First-principles data

[r2SCAN meta-GGA] AlSb:Sn (F-43m, N_Sn = 2.7×10²⁰ cm⁻³, 1.56% of Al sites), neutral dopants in a periodic supercell, lattice constants fixed at the undoped r2SCAN+rVV10 values, without SOC (remark: not checked against measurements): CBM-referenced L-valley energy of the dopant-free host = 0.229 eV, conduction band energy at the Γ point with respect to the CBM in the pristine host = 0.626 eV
[LAK on r2SCAN geometries] heavily oxygen-doped SiGe (F-43m, 1.5×10²¹ dopant atoms/cm³ on 6.25% of the germanium sites), ordered alloy, periodic array of neutral dopants, at the undoped r2SCAN lattice, site symmetry mm2, no spin-orbit coupling (remark: not checked against measurements; the host is distorted throughout the cell): CBM-referenced L-valley energy of the dopant-free host = 0.451 eV